Calculations on the band of the bend of OH bonded to Si (mixed with the Si-O stretch of OH bonded to Si; the higher in wavenumber of 2 such; one mode per cell) at the reacting site after the step O-HfI3* + H2S → O-HfI2(SH)* + HI (earlier: HfI4 binds at O-H and loses I as HI) on (101) surface of α-cristobalite SiO2 with 4.9 Q³ silanols/nm² (supercell cross-section 1.6 nm²) with DFT (PBEsol) (remark: such values missed their lab check in r2SCAN+rVV10; the product may have lower forms) yield a harmonic frequency ω of 1001 cm-1.
Calculations on the band of the O-H stretch of hydrogen-bonded OH bonded to two Hf (one mode per cell) at the reacting site before the step O-H* + InMe3 → O-InMe2* + CH4 on hydroxylated m-HfO2(-111) with 2.3 terminal and 2.3 bridging OH groups per nm² (supercell cross-section 1.3 nm²) with r2SCAN+rVV10 (remark: such values missed their lab check in r2SCAN+rVV10) yield a harmonic frequency ω of 3112 cm-1 and a harmonic vibrational frequency upon H-to-D isotopic substitution of 2270 cm-1.